Computed values

1. trigonal ThHf2N3 [P-3m1]: r2SCAN meta-GGA magnetization M 0.00 μB per atom
2. orthorhombic TaNb2Au [Ama2]: r2SCAN meta-GGA (remark: the magnetic order is undecided) maximum local magnetic moment 0.15 μB, magnetization 0.10 T, magnitude of the spin polarization at the Fermi level 11 %, ferromagnetic stabilization energy relative to the lowest competing magnetic order 1 meV per magnetic atom
3. zinc-blende BeS: r2SCAN+rVV10 ΔHf -1.24 eV per atom; vs measured: formation enthalpy -1.2 eV/atom
4. rhombohedral Ba3Ta2O8 [R-3m]: HSE06 hybrid DFT magnetization M 0.00 μB per atom